Simulation summary

## K2PdC2 in P-3m1
r2SCAN results
low-frequency dielectric constant: 9.9

## Li2ZnSiTe4 in I-42m
r²SCAN+rVV10 results
low-frequency dielectric constant: 8.7

## elpasolite-type K2NaGaF6
r²SCAN+rVV10 results
low-frequency dielectric constant: 6.6

## LiSrAlSb2 in I-4m2
r²SCAN+rVV10 results
low-frequency dielectric constant: 25.2

## Cs5AgCl4 in R-3m
r2SCAN results
low-frequency dielectric constant: 5.8

## Na4HfMo4O16 in I41/a
r2SCAN results
low-frequency dielectric constant: 8.3

## SrPbO3 in R3c
r2SCAN results
low-frequency dielectric constant: 22.3

## CsK2BiF6 in Pmmm
HSE06 results
low-frequency dielectric constant: 24.3

## LiSnBr3 in R3c
r2SCAN results
low-frequency dielectric constant: 12.8

## NbP3O10 in P-1
r2SCAN results
low-frequency dielectric constant: 6.0

## K2Nb2Si3O12 in C2/c
r2SCAN results
low-frequency dielectric constant: 12.3

## demicheleite-(I) (BiSI) in Pnma
r²SCAN+rVV10 results
low-frequency dielectric constant: 38.5

## NaAgY2S4 in P2/m
r2SCAN results
low-frequency dielectric constant: 24.4

## KAg2SbS4 in I-42m
r²SCAN+rVV10 results
low-frequency dielectric constant: 9.8

## nantokite (copper(I) chloride)
r²SCAN+rVV10 results
low-frequency dielectric constant: 6.6
lab value: static permittivity = 7.9 (γ)

## LuAuO2 in R-3m
r2SCAN results
low-frequency dielectric constant: 11.3

## Ca3(SeO3)2Cl2 in C2/m
r2SCAN results
low-frequency dielectric constant: 7.4

## boron arsenate in P-43n
r2SCAN results
low-frequency dielectric constant: 4.6

## BiSeI in Pnma
r²SCAN+rVV10 results
low-frequency dielectric constant: 33.1

## NbP5O15 in P1
r2SCAN results
low-frequency dielectric constant: 7.8

## Cd(IO3)2 in P21
PBEsol results
low-frequency dielectric constant: 9.1

## NaScSi2O6 in C2/c
r2SCAN results
low-frequency dielectric constant: 8.1

## Nd3CuSnS7 in P63
r2SCAN results
low-frequency dielectric constant: 15.0

## Ba2HfO4 in Pnma
r2SCAN results
low-frequency dielectric constant: 9.9